First-principles data

According to DFT-r2SCAN, Li₄NBr (space group R3̄m) has a magnetic moment of 0.00 μ_B/atom.
At the DFT-r2SCAN level, Ca3Ni4As4 (space group P-6m2) shows a mean atomic volume of 20.8 Å^3/atom.
According to DFT-PBE, Rh3PtGaSi3 (space group R3) has a density of 9.92 g/cm³, a decomposition energy ΔEd (compound minus competing phases) of 62 meV per atom, an E_coh of 5.58 eV/atom and a D(EF) of 0.15 per eV per atom.
At the r2SCAN, for one domain at 0 K level, Nd₃CuSnS₇ (space group P6₃) shows an absolute value of the piezoelectric charge constant d33 along the c axis of 88.0 pC/N.
According to DFT-r2SCAN, germanium diphosphide (GeP₂) (space group Pmc2₁) has a magnetic moment of 0.00 μ_B/atom.
At the a constant relaxation time in r2SCAN with spin-orbit coupling level, ordered HgTe₀.₅S₀.₅ (space group I4̄2d) (temperature: 300) shows a Seebeck coefficient S at room temperature and zero doping of -75 uV/K.
According to DFT-r2SCAN, AuPbBi (space group F4̄3m) has a shear elastic modulus of 12.3 GPa and a modulus of elasticity of 34.5 GPa.
At the HSE06+D3 level, Sc₃AsSe₂Cl₂ (space group Immm) shows a magnetic moment of 0.00 μ_B/atom.
According to r2SCAN+rVV10, Na₂RuONBr₅ (space group Pnma) has a calculated bandgap of 1.99 eV.
At the DFT-r2SCAN level, BeGa₄As₄Te (space group R3m) shows a mean atomic volume of 22.7 Å^3/atom.
According to DFT-r2SCAN, Zn₄Sb₂O₉ (space group P3̄c1) has a formation energy of -1.58 eV/atom.
According to PET-OMAD, quasi-harmonic to first order (on a structure that the potential relaxed and DFT didn't), ZrNb (space group P4/nmm) has a direction-averaged linear CTE at room temperature (MLIP) of 9.4 ×10⁻⁶ K⁻¹, an average linear CTE (300–1000 K, MLIP) of 9.6 ×10⁻⁶ K⁻¹, an average Grüneisen parameter at room temperature from a machine-learning potential of 1.38, an a-axis CTE at room temperature (MLIP) of 14.3 ×10⁻⁶ K⁻¹, a linear thermal expansivity parallel to b at room temperature (machine-learned force field) of 14.3 ×10⁻⁶ K⁻¹ and a MLIP-predicted c-axis CTE at room temperature of -0.4 ×10⁻⁶ K⁻¹.
As measured, H2O (ice I, P63/mmc) has a density of 0.9168 g/cm³ (273 K). At the DFT-r2SCAN level, ice XIc (water) shows a density of 0.99 g/cm³.
At the vdW-DF3-opt2 level, HgPO2F2 (space group P-1) shows a density of 5.13 g/cm³ and a decomposition energy ΔEd (compound minus competing phases) of -6 meV per atom.
At the a learned potential, harmonic, on a structure that the potential relaxed and DFT didn't level, SrCuBi (space group P6₃/mmc) (element: Sr) shows a lowest Γ-point optical phonon frequency from a machine-learned potential (negative if imaginary) of 55 cm-1, a highest Γ-point phonon frequency without LO-TO splitting (machine-learning potential) of 162 cm-1, a lowest cell-doubling zone-boundary phonon frequency (MLIP, imaginary modes shown as negative) of 36 cm-1, a most negative phonon frequency (MLIP, 0 if no imaginary modes) of 0 cm-1, a maximum phonon frequency (machine-learning potential) of 169 cm-1 and an average phonon frequency from a machine-learning interatomic potential of 101 cm-1.
As measured, RhTe2 (P-3m1) has a density of 8.26 g/cm³ (X-ray density). At the DFT-r2SCAN level, 1T-RhTe2 (space group P-3m1) shows a density of 8.02 g/cm³, a decomposition energy ΔEd (compound minus competing phases) of 35 meV per atom, an E_coh of 3.76 eV/atom and a D(EF) of 0.55 per eV per atom.